First-principles data

formula, symmetry, system, theory, remark, result
Hg2BeMgTe4, "I-42m, #121", -, HSE06, -, softest optical mode frequency at q = 0 (negative if unstable) 33.13 cm-1
Fe2CuPt, P4/mmm, -, r2SCAN+rVV10, doubtful: it includes the strain energy of another functional's geometry, excess enthalpy over a mechanical mixture of Pm-3m Fe3Pt and Pm-3m Cu3Pt -12.78 meV atom⁻¹
Pb3Si2C3, "Fmm2, #42", -, LDA, without LO-TO splitting, ω_max(Γ) 940 cm-1
Na2YScS4, P2/m, -, HSE06, -, atomic volume 21.4 Å^3/atom
SnGe3O8, "R-3, #148", -, PBEsol, -, theoretical band-gap energy 1.19 eV
HgCd2MgS4, "I-42m, #121", -, r²SCAN, -, harmonic average of the effective mass of holes over crystal directions 0.513 m₀
AlGaO2, "R-3m, #166", +2.4% uniaxial strain along [1-100], PBEsol, without LO-TO splitting, ω_max(Γ) 689 cm-1
InAlGa2P4, "Cm, #8", -, GFN1-xTB (tight binding), -, atomic volume 23.6 Å^3/atom